Calculated properties

crystal & symmetry & case & method & remark & result \\
\hline
ZrSe2 (zirconium diselenide) & R-3m & on the lattice of TiSe2 & TPSS & - & DOS within ~0.2 eV of EF 0.198 states/eV per atom; Fermi-surface average of vF 5.293 10⁵ m/s \\
CuPo & F-43m & - & DFT-PBEsol & - & DOS within ~0.2 eV of EF 0.707 states/eV per atom; Fermi-surface average of vF 6.575 10⁵ m/s; isotropic shear modulus μ (Hill approximation) 3.60 GPa; polycrystalline Young's modulus (Hill) 10.59 GPa; C11 58.84 GPa; C12 56.03 GPa \\
WMoCo & Imm2 & - & PBEsol+SOC & - & DOS within ~0.2 eV of EF 1.236 states/eV per atom \\
PtAg3 & Pm-3m & - & DFT-PBEsol & doubtful & DOS within ~0.2 eV of EF 0.296 states/eV per atom \\